{"formula": "HfRhGe", "sg": "Pnma", "xc": "DFT-r2SCAN", "Hf 5d contribution to N(EF) in states per eV per Hf atom": 0.85, "Rh 4d contribution to N(EF) in states per eV per Rh atom": 0.69, "Ge 4s contribution to N(EF) in states per eV per Ge atom": 0.013, "Ge 4p contribution to N(EF) in states per eV per Ge atom": 0.28}
{"formula": "NbV3Cr4", "sg": "P4/mmm", "xc": "DFT-r2SCAN", "magnetization M [μB per atom]": 0.36}
{"formula": "Yb2(C3H2O6)3·6H2O", "sg": "R32", "xc": "r2SCAN+rVV10", "energy above the convex hull [meV atom⁻¹]": 62, "cohesive energy [eV/atom]": 4.79, "theoretical density [g cm⁻³]": 2.70, "formation enthalpy with spin-orbit coupling [eV/atom]": -1.322}
{"formula": "PdZr2Te4", "sg": "C2/m", "xc": "r2SCAN+rVV10", "elastic constant C11 [GPa]": 103, "elastic constant C12 [GPa]": 38.5, "elastic constant C13 [GPa]": 42.2, "elastic constant C22 [GPa]": 102, "elastic constant C23 [GPa]": 46.3, "elastic constant C33 [GPa]": 94.9}
{"formula": "Ag2SnGeSe4", "sg": "Pmn21", "xc": "r2SCAN+rVV10", "mean Bader atomic volume of silver [Å3]": 22.9, "mean Bader atomic volume of tin [Å3]": 26.4, "mean Bader atomic volume of germanium [Å3]": 16.0, "mean Bader atomic volume of selenium [Å3]": 30.1}
{"formula": "Rb2CrI4", "sg": "I4/mmm", "xc": "r2SCAN+U+rVV10", "magnetization M [μB per atom]": 0.57}
{"formula": "Y3Fe8Co", "sg": "R-3m", "xc": "DFT-r2SCAN", "EFG tensor eigenvalue Vzz for Co [×10²¹ V/m²]": -3.41, "asymmetry parameter of the electric field gradient at Co": 0.00, "Co quadrupolar coupling constant CQ (absolute value) [MHz]": 34.6, "highest ν_NQR(Co) [MHz]": 7.41}
{"formula": "Sr4LaMn5O13", "sg": "Pm", "xc": "r2SCAN+U", "elastic constant C46 [GPa]": -0.9}
{"formula": "ScNi", "sg": "Cmcm", "xc": "DFT-r2SCAN", "elastic constant C11 [GPa]": 112, "elastic constant C12 [GPa]": 71.7, "elastic constant C13 [GPa]": 95.1, "elastic constant C22 [GPa]": 151, "elastic constant C23 [GPa]": 98.0, "elastic constant C33 [GPa]": 145}
{"formula": "LaGaV2O8", "sg": "P-3m1", "xc": "DFT-r2SCAN", "Ga quadrupolar coupling constant CQ (absolute value) [MHz]": 9.67, "highest ν_NQR(Ga) [MHz]": 4.84, "EFG tensor eigenvalue Vzz for V [×10²¹ V/m²]": 2.35, "asymmetry parameter of the electric field gradient at V": 0.00, "V quadrupolar coupling constant CQ (absolute value) [MHz]": 2.96, "highest ν_NQR(V) [MHz]": 0.634}
{"formula": "BaPdGaSn", "sg": "R3m", "xc": "DFT-r2SCAN", "Ba 5d contribution to N(EF) in states per eV per Ba atom": 0.51, "Pd 4d contribution to N(EF) in states per eV per Pd atom": 0.28, "Ga 4s contribution to N(EF) in states per eV per Ga atom": 0.067, "Ga 4p contribution to N(EF) in states per eV per Ga atom": 0.56, "Sn 5s contribution to N(EF) in states per eV per Sn atom": 0.018, "Sn 5p contribution to N(EF) in states per eV per Sn atom": 0.58}
{"formula": "Ho3(SeO3)4F", "sg": "P63mc", "xc": "DFT-r2SCAN", "remark": "4f levels left out", "energy above the convex hull [meV atom⁻¹]": 0.0, "theoretical density [g cm⁻³]": 5.47}